Q: What does HSE give for MgSc6Ir5 (Immm)?
A: The density of states within about 0.4 eV of the Fermi level is 0.280 states/eV per atom.

Task: estimate the vdW-DF2 result for the (110) face of WRhPt (I4mm, No. 107) (9.7 Å thick film).
Answer: density of states within about 0.2 eV of the Fermi level 1.077 states/eV per atom